ZnAl$_2$(SeO$_3$)$_4$ (Pc) by r²SCAN → elastic stiffness constant C$_{11}$ 124 GPa, elastic stiffness constant C$_{12}$ 50.9 GPa, elastic stiffness constant C$_{13}$ 43.7 GPa, elastic stiffness constant C$_{22}$ 109 GPa, elastic stiffness constant C$_{23}$ 51.0 GPa, elastic stiffness constant C$_{33}$ 99.4 GPa
Mg2Pd2In3 (C2/m) by r²SCAN → elastic stiffness constant C$_{11}$ 106 GPa, elastic stiffness constant C$_{12}$ 50.6 GPa, elastic stiffness constant C$_{13}$ 51.9 GPa, elastic stiffness constant C$_{22}$ 132 GPa, elastic stiffness constant C$_{23}$ 66.0 GPa, elastic stiffness constant C$_{33}$ 133 GPa
NaAlSe2 (I4/mcm) by r²SCAN → elastic stiffness constant C$_{11}$ 36.0 GPa, elastic stiffness constant C$_{12}$ 33.5 GPa, elastic stiffness constant C$_{13}$ 11.1 GPa, elastic stiffness constant C$_{33}$ 117 GPa, elastic stiffness constant C$_{44}$ 16.1 GPa, elastic stiffness constant C$_{66}$ 18.2 GPa
TaVSe$_3$ (C2/m) by r2SCAN+rVV10 → elastic stiffness constant C$_{11}$ 44.2 GPa, elastic stiffness constant C$_{12}$ 10.1 GPa, elastic stiffness constant C$_{13}$ 8.8 GPa, elastic stiffness constant C$_{22}$ 195 GPa, elastic stiffness constant C$_{23}$ 24.5 GPa, elastic stiffness constant C$_{33}$ 225 GPa